Calculated properties

Si: silicon with 1 B added and 4 Si removed, in charge state −2, structure aeebd2 was studied in r2SCAN, where its energy from the start equals -0.76 eV.